Simulation summary

1. Zn3SSeTe (space group Cm), +2.25% shear strain between [001] and [010]: CHGNet 0.3.0 (machine-learned potential) energy relative to the unstrained cell 0.744 meV/atom, shear stress 0.376 GPa
2. BaZrAsPO8 (space group Cm, no. 8), -2.4% equibiaxial strain in (001), other strain components zero: PET-OMAD-S+D3(BJ) (machine-learned potential) energy relative to the unstrained cell 8.473 meV/atom, mean in-plane stress, positive in tension -3.913 GPa
3. kesterite copper zinc tin selenide, +1% (100) biaxial strain: DFT-PBEsol energy relative to the unstrained cell 0.958 meV/atom, mean in-plane stress, positive in tension 0.680 GPa
4. diamond (carbon), -1.2% uniaxial deformation along [111]: MS0 energy relative to the unstrained cell 3.455 meV/atom, uniaxial stress, positive in tension -15.83 GPa
5. LaFeGe3 (space group I4mm), -0.75% biaxial strain in the (001) plane: SevenNet-0 (machine-learned potential) energy relative to the unstrained cell 0.848 meV/atom, mean in-plane stress, positive in tension -0.954 GPa
6. 3R-ScCuO2, +1.5% equibiaxial strain in (11-20), other strain components zero: DFT-r2SCAN energy relative to the unstrained cell 7.132 meV/atom, mean in-plane stress, positive in tension 5.793 GPa
7. KAuSe2 (space group P4/mbm), -3% biaxial strain in the (100) plane: DFT (LDA) energy relative to the unstrained cell 10.71 meV/atom, mean in-plane stress, positive in tension -2.267 GPa
8. ScAl3N4 (scandium aluminum nitride) (space group P3m1, no. 156), +1% (0001) biaxial strain: PET-MAD-S 1.6 (machine-learned potential) energy relative to the unstrained cell 2.416 meV/atom, mean in-plane stress, positive in tension 3.332 GPa
9. 2H-gallium monophosphide, -2.25% equibiaxial strain in (11-20), other strain components zero: DFT-r2SCAN energy relative to the unstrained cell 15.23 meV/atom, mean in-plane stress, positive in tension -5.476 GPa
10. CdCN2 (space group I-42d), +0.75% biaxial strain in the (100) plane: PET-OMAD-S+D3(BJ) (machine-learned potential) energy relative to the unstrained cell 0.267 meV/atom, mean in-plane stress, positive in tension 0.379 GPa
11. tricalcium dinitride (space group P-3m1, no. 164), +2.4% equibiaxial strain in (10-10), other strain components zero: r2SCAN+D3(BJ)-ATM energy relative to the unstrained cell 9.214 meV/atom, mean in-plane stress, positive in tension 3.470 GPa
12. gamma-trisilicon tetranitride, shear strain of +1.8% between the [001] and [110] directions: OFR2 energy relative to the unstrained cell 2.770 meV/atom, shear stress 6.027 GPa